Calculated properties

Calculations on Nb7Fe6 in R-3m with r2SCAN meta-GGA yield a calculated band gap of 0.00 eV.

Calculations on Sc3MgIn4 in I4/mmm with r2SCAN+rVV10 yield a shear modulus of 45 GPa and a Young's modulus of 112 GPa.

Calculations on LaGaSe$_2$ in R$\bar{3}$m with HSE06 hybrid DFT yield a net magnetic moment of 0.00 μB per atom.

Calculations on BaSr$_2$Y$_2$Cu$_2$PtO$_{10}$ in Cm (temperature: 300, mass of: Ba, mass: 87.6) with Boltzmann equation in the hybrid HSE06, with Ba's mass set to 87.6 (remark: without scattering by spins) yield a mean lattice thermal conductivity at 300 K by the Boltzmann equation in HSE06, with one element's mass changed of 2.07 W/(m K), a lattice thermal conductivity in its best direction at 300 K by the Boltzmann equation in HSE06, with one element's mass changed of 2.44 W/(m K), a lattice thermal conductivity in its worst direction at 300 K by the Boltzmann equation in HSE06, with one element's mass changed of 1.50 W/(m K), a ratio of the best direction's lattice thermal conductivity to the worst's at 300 K by the Boltzmann equation in HSE06, with one element's mass changed of 1.62, a mean lattice thermal conductivity with one isotope of each element at 300 K by the Boltzmann equation in HSE06, with one element's mass changed of 2.08 W/(m K) and a lattice thermal conductivity along a at 300 K by the Boltzmann equation in HSE06, with one element's mass changed of 1.70 W/(m K).